First-principles data

the gas-phase reaction [AlH2(OiPr)]2 → 2 AlH2(OiPr) | a collision-limit estimate on PBE0-D3(BJ) (remark: not checked against measurements) | common logarithm of an upper bound on the high-pressure-limit rate constant in s⁻¹ at 200 °C -7.4 | common logarithm of an upper bound on the high-pressure-limit rate constant in s⁻¹ at 300 °C -2.5 | common logarithm of an upper bound on the high-pressure-limit rate constant in s⁻¹ at 400 °C 0.9
gas-phase reaction WF2(OH)4 → WF(OH)4 + F | a collision-limit estimate on r2SCAN-D4//PBE0-D3(BJ) (remark: not checked against measurements) | common logarithm of an upper bound on the high-pressure-limit rate constant in s⁻¹ at 200 °C -36.4 | common logarithm of an upper bound on the high-pressure-limit rate constant in s⁻¹ at 300 °C -27.2 | common logarithm of an upper bound on the high-pressure-limit rate constant in s⁻¹ at 400 °C -20.7
gas-phase reaction SnH2(NHMe2) → SnH2 + HNMe2 | a collision-limit estimate on r2SCAN-D4//PBE0-D3(BJ) (remark: not checked against measurements) | common logarithm of an upper bound on the high-pressure-limit rate constant in s⁻¹ at 200 °C 5.3 | common logarithm of an upper bound on the high-pressure-limit rate constant in s⁻¹ at 300 °C 7.4 | common logarithm of an upper bound on the high-pressure-limit rate constant in s⁻¹ at 400 °C 8.9
gas-phase reaction IrCp(CO)(PH3) → IrCp(CO) + PH3 | a collision-limit estimate on ωB97M(2)//PBE0-D3(BJ) (remark: not checked against measurements; a ground state's spin is unsure) | common logarithm of an upper bound on the high-pressure-limit rate constant in s⁻¹ at 200 °C -10.3 | common logarithm of an upper bound on the high-pressure-limit rate constant in s⁻¹ at 300 °C -5.3 | common logarithm of an upper bound on the high-pressure-limit rate constant in s⁻¹ at 400 °C -1.8
gas-phase reaction Ir(C5Me5)(CO)2 → Ir(CO)2 + C5Me5 | a collision-limit estimate on ωB97M-V//PBE0-D3(BJ) (remark: not checked against measurements; spin-orbit coupling is treated only roughly) | common logarithm of an upper bound on the high-pressure-limit rate constant in s⁻¹ at 200 °C -21.6 | common logarithm of an upper bound on the high-pressure-limit rate constant in s⁻¹ at 300 °C -14.3 | common logarithm of an upper bound on the high-pressure-limit rate constant in s⁻¹ at 400 °C -9.2
gas-phase reaction [ScPh3]2 → 2 ScPh3 | a collision-limit estimate on PBE0-D3(BJ) (remark: not checked against measurements) | common logarithm of an upper bound on the high-pressure-limit rate constant in s⁻¹ at 200 °C -9.1 | common logarithm of an upper bound on the high-pressure-limit rate constant in s⁻¹ at 300 °C -3.9 | common logarithm of an upper bound on the high-pressure-limit rate constant in s⁻¹ at 400 °C -0.2
gas-phase reaction SrBr2 → SrBr + Br | a collision-limit estimate on ωB97M-V//PBE0-D3(BJ) (remark: not checked against measurements) | common logarithm of an upper bound on the high-pressure-limit rate constant in s⁻¹ at 200 °C -30.5 | common logarithm of an upper bound on the high-pressure-limit rate constant in s⁻¹ at 300 °C -22.5 | common logarithm of an upper bound on the high-pressure-limit rate constant in s⁻¹ at 400 °C -16.8
gas-phase reaction InMe3(PMe3) → InMe3 + PMe3 | a collision-limit estimate on r2SCAN-D4//PBE0-D3(BJ) (remark: not checked against measurements) | common logarithm of an upper bound on the high-pressure-limit rate constant in s⁻¹ at 200 °C 10.1 | common logarithm of an upper bound on the high-pressure-limit rate constant in s⁻¹ at 300 °C 11.5 | common logarithm of an upper bound on the high-pressure-limit rate constant in s⁻¹ at 400 °C 12.4
the gas-phase reaction CoCp(C2Me2)(CO) → CoCp(CO) + butyne, C2Me2: 2-butyne, butyne: 2-butyne | a collision-limit estimate on PBE0-D3(BJ) (remark: not checked against measurements) | common logarithm of an upper bound on the high-pressure-limit rate constant in s⁻¹ at 200 °C 10.9 | common logarithm of an upper bound on the high-pressure-limit rate constant in s⁻¹ at 300 °C 12.4
gas-phase reaction SnMe3(CF3) → SnMe3 + CF3 | a collision-limit estimate on r2SCAN-D4//PBE0-D3(BJ) (remark: not checked against measurements) | common logarithm of an upper bound on the high-pressure-limit rate constant in s⁻¹ at 200 °C -10.6 | common logarithm of an upper bound on the high-pressure-limit rate constant in s⁻¹ at 300 °C -5.4 | common logarithm of an upper bound on the high-pressure-limit rate constant in s⁻¹ at 400 °C -1.7
gas-phase reaction V(OMe)4 → V(OMe)3 + OMe | a collision-limit estimate on CCSD(T)//PBE0-D3(BJ) (remark: not checked against measurements) | common logarithm of an upper bound on the high-pressure-limit rate constant in s⁻¹ at 200 °C -19.8 | common logarithm of an upper bound on the high-pressure-limit rate constant in s⁻¹ at 300 °C -12.9 | common logarithm of an upper bound on the high-pressure-limit rate constant in s⁻¹ at 400 °C -8.1
gas-phase reaction AlCl3(PH3) → AlCl3 + PH3 | a collision-limit estimate on r2SCAN-D4//PBE0-D3(BJ) (remark: not checked against measurements) | common logarithm of an upper bound on the high-pressure-limit rate constant in s⁻¹ at 200 °C 8.3 | common logarithm of an upper bound on the high-pressure-limit rate constant in s⁻¹ at 300 °C 9.8 | common logarithm of an upper bound on the high-pressure-limit rate constant in s⁻¹ at 400 °C 10.9
gas-phase reaction Mg(OH)2 → Mg(OH) + OH | a collision-limit estimate on ωB97M-V//PBE0-D3(BJ) (remark: not checked against measurements) | common logarithm of an upper bound on the high-pressure-limit rate constant in s⁻¹ at 200 °C -33.3 | common logarithm of an upper bound on the high-pressure-limit rate constant in s⁻¹ at 300 °C -24.5 | common logarithm of an upper bound on the high-pressure-limit rate constant in s⁻¹ at 400 °C -18.4
gas-phase reaction AlH2Ph → AlH2 + Ph | a collision-limit estimate on r2SCAN-D4//PBE0-D3(BJ) (remark: not checked against measurements) | common logarithm of an upper bound on the high-pressure-limit rate constant in s⁻¹ at 200 °C -21.2 | common logarithm of an upper bound on the high-pressure-limit rate constant in s⁻¹ at 300 °C -14.3 | common logarithm of an upper bound on the high-pressure-limit rate constant in s⁻¹ at 400 °C -9.5
gas-phase reaction TaHCl4 → TaCl4 + H | a collision-limit estimate on r2SCAN-D4//PBE0-D3(BJ) (remark: not checked against measurements) | common logarithm of an upper bound on the high-pressure-limit rate constant in s⁻¹ at 200 °C -10.5 | common logarithm of an upper bound on the high-pressure-limit rate constant in s⁻¹ at 300 °C -5.8 | common logarithm of an upper bound on the high-pressure-limit rate constant in s⁻¹ at 400 °C -2.5
gas-phase reaction AlMe3(NCMe) → AlMe3 + MeCN, NCMe: acetonitrile | a collision-limit estimate on r2SCAN-D4//PBE0-D3(BJ) (remark: not checked against measurements) | common logarithm of an upper bound on the high-pressure-limit rate constant in s⁻¹ at 200 °C 9.3 | common logarithm of an upper bound on the high-pressure-limit rate constant in s⁻¹ at 300 °C 10.7 | common logarithm of an upper bound on the high-pressure-limit rate constant in s⁻¹ at 400 °C 11.7